Computed values

We ran BLYP on NiS (space group Fm-3m) and found that its density of states within about 0.4 eV of the Fermi energy is 0.812 states/eV per atom and its max. Γ phonon freq. (computed cell) is 258.3 cm-1.
When TiMo3Se2Te6 (space group P3m1) (-2% uniaxial strain along [1-100]) is calculated with rVV10, the density of states within about 0.4 eV of the Fermi energy is 0.355 states/eV per atom, the E_strained − E_unstrained is 3.168 meV atom⁻¹ and the uniaxial stress σ (positive in tension) is -1.939 GPa.
When Ni3AgAu2In6 (space group R-3) (ε_biax = +3% in the (0001) plane) is calculated with PBEsol, the density of states within about 0.4 eV of the Fermi energy is 0.472 states/eV per atom, the E_strained − E_unstrained is 16.21 meV atom⁻¹ and the mean in-plane stress σ∥ (positive = tensile) is 4.288 GPa.
When Sc3NiPt2 (space group P-3m1) is calculated with PBEsol, the density of states within about 0.4 eV of the Fermi energy is 0.661 states/eV per atom and the E_mix (ref. ScNi and ScPt, both Pm-3m) is -15.99 meV atom⁻¹.